Calculated properties

Formula, System, Method, Remark, Result
amorphous Ta2O5 with 4.7 OH per nm², "reaction HfCp2Cl2 → Hf(C5H5)2Cl* + Cl* (HfCp2Cl2 = dichlorobis(cyclopentadienyl)hafnium), 1.27 nm² cell", r2SCAN+rVV10, one patch of a glass that a learned potential made; the slab has a lower form, Hf-O distance at the transition state (a bond that the reaction forms) 2.17 Å; Cl-Ta distance at the transition state (a bond that the reaction forms) 2.41 Å; Hf-Cl distance at the transition state (a bond that the reaction breaks) 3.03 Å; lower bound on the transition state's imaginary frequency 23 cm-1
amorphous InGaZnO4 with an areal OH density of 6.9 groups/nm², "reaction O-Hf(NMe2)3* + H2O → O-Hf(NMe2)2(OH)* + HNMe2 (co-reactant's ligand exchange; following O-H* + Hf(NMe2)4 → O-Hf(NMe2)3* + HNMe2; the grafted Hf is bonded to one O and one OH of the surface), 1.16 nm² surface cell", r2SCAN+rVV10, one patch of a glass that a learned potential made; other bonds change too; the saddle covers only a later part of the step, "Hf-O distance at the transition state (a bond that the reaction forms) 2.18 Å; H-O distance at the transition state (a bond that the reaction forms) 1.45 Å; H-N distance at the transition state (a bond that the reaction forms) 1.02 Å; O-H distance at the transition state (a bond that the reaction breaks, shorter of two) 1.06 Å; O-H distance at the transition state (a bond that the reaction breaks, longer of two) 1.94 Å; Hf-N distance at the transition state (a bond that the reaction breaks) 2.41 Å"
amorphous SiO2 slab bearing 4.1 surface Si-CH3 groups per nm², "reaction HfCl4 → HfCl3* + Cl* (opening one of the surface's Si-O bonds), 1.45 nm² supercell", r2SCAN+rVV10, an unconfirmed saddle; one patch of a glass that a learned potential made; the slab may have a lower form, Hf-O distance at the transition state (a bond that the reaction forms) 2.09 Å; Cl-Si distance at the transition state (a bond that the reaction forms) 2.31 Å; Hf-Cl distance at the transition state (a bond that the reaction breaks) 2.56 Å; O-Si distance at the transition state (a bond that the reaction breaks) 2.18 Å; lower bound on the transition state's imaginary frequency 116 cm-1
a-HfO2 slab with 6.7 surface OH per nm², "reaction HfCp(OMe)3 → Hf(C5H5)(OMe)2* + OMe* (HfCp(OMe)3 = (cyclopentadienyl)trimethoxohafnium), 1.19 nm² supercell", r2SCAN+rVV10, one patch of a glass that a learned potential made, "Hf-O distance at the transition state (a bond that the reaction forms, shorter of two) 2.06 Å; Hf-O distance at the transition state (a bond that the reaction forms, longer of two) 2.25 Å; Hf-O distance at the transition state (a bond that the reaction breaks) 3.13 Å; lower bound on the transition state's imaginary frequency 65 cm-1"